Task: estimate the r²SCAN+rVV10 result for wurtzite ZnS with Mg on 16.7% of the cation sites (stress-free, one quasi-random Zn40Mg8S48 cell, uniform polarization reversal through the layered hexagonal structure) (remark: this method missed its lab check; real films switch at far lower fields).
Answer: intrinsic coercive field for forward switching, from the steepest slope of the energy path 33.6 MV/cm and theoretical intrinsic coercivity from the steepest slope of the polarization-reversal path, backward 33.5 MV/cm

Task: estimate the r²SCAN+rVV10 result for yttrium-doped HfO2 in the polar Pca2_1 phase, Y on 6.25% of cation sites with compensating V_O on 1.56% of O sites ((001) thin film, in-plane biaxial strain -1%, one Hf30Y2O63 quasirandom supercell, homogeneous ferroelectric switching along the Pbcm path in which O²⁻ penetrates the cation planes) (remark: this method missed its lab check; real films switch at far lower fields).
Answer: intrinsic coercive field for forward switching, from the steepest slope of the energy path 19.2 MV/cm and theoretical intrinsic coercivity from the steepest slope of the polarization-reversal path, backward 18.8 MV/cm

Q: What does r²SCAN+rVV10 give for Be-Ge co-doped wurtzite AlN with 4.17% Be and 4.17% Ge on the cation sites (zero external stress, single Al44Be2Ge2N48 SQS cell, concerted ferroelectric switching via layered hexagonal geometry) (remark: this method missed its lab check; real films switch at far lower fields)?
A: The intrinsic coercive field for forward switching, from the steepest slope of the energy path is 32.0 MV/cm and the theoretical intrinsic coercivity from the steepest slope of the polarization-reversal path, backward is 32.4 MV/cm.

Task: estimate the r2SCAN result for polar o-Hf0.5Zr0.5O2 co-doped on the cation sublattice with Sc (12.5%) and W (6.25%) (no applied stress, one quasirandom Hf13Zr13Sc4W2O64 supercell, single-domain homogeneous reversal by way of the T phase (P4_2/nmc)) (remark: the same calculation in r2SCAN+rVV10 missed its lab check; the tetragonal structure is distorted; real films switch at far lower fields).
Answer: intrinsic coercive field for forward switching, from the steepest slope of the energy path 11.9 MV/cm and theoretical intrinsic coercivity from the steepest slope of the polarization-reversal path, backward 9.4 MV/cm

Task: estimate the LDA result for polar orthorhombic (Pca21) Hf0.5Zr0.5O2 with Mg on 6.25% of the cation sites and compensating vacancies on 3.12% of the O sites ((111) film at -2% biaxial strain, one quasi-random Hf15Zr15Mg2O62 cell, uniform polarization reversal with oxygen crossing the cation planes, through Pbcm) (remark: the same calculation in r2SCAN+rVV10 missed its lab check; real films switch at far lower fields).
Answer: intrinsic coercive field for forward switching, from the steepest slope of the energy path 22.4 MV/cm and theoretical intrinsic coercivity from the steepest slope of the polarization-reversal path, backward 16.2 MV/cm

Q: What does PBEsol give for wurtzite GaN doped with 33.3% Gd on the cation sites (uniform switching path through layered-hexagonal, (0001) film, ε_biax = -2%, one quasirandom Ga32Gd16N48 cell) (remark: the same calculation in r2SCAN+rVV10 missed its lab check; real films switch at far lower fields)?
A: The intrinsic coercive field for forward switching, from the steepest slope of the energy path is 36.1 MV/cm and the theoretical intrinsic coercivity from the steepest slope of the polarization-reversal path, backward is 35.7 MV/cm.

Task: estimate the LDA result for strontium-doped HfO2 in the polar Pca2_1 phase, Sr on 3.12% of cation sites with compensating V_O on 1.56% of O sites ((001) film with ε_xx = ε_yy = +2% in the film plane, one Hf31SrO63 SQS supercell, homogeneous reversal, former spacer layers carrying the polarization afterwards and former polar layers acting as spacers) (remark: the same calculation in r2SCAN+rVV10 missed its lab check; real films switch at far lower fields).
Answer: intrinsic coercive field for forward switching, from the steepest slope of the energy path 20.5 MV/cm and theoretical intrinsic coercivity from the steepest slope of the polarization-reversal path, backward 16.0 MV/cm

Q: What does LDA give for polar o-Hf0.5Zr0.5O2 co-doped on the cation sublattice with Ca (3.12%) and W (3.12%) (unstressed, a single quasi-random Hf15Zr15CaWO64 supercell, uniform P reversal in which polar and spacer layers trade places) (remark: the same calculation in r2SCAN+rVV10 missed its lab check; real films switch at far lower fields)?
A: The intrinsic coercive field for forward switching, from the steepest slope of the energy path is 13.3 MV/cm and the theoretical intrinsic coercivity from the steepest slope of the polarization-reversal path, backward is 11.8 MV/cm.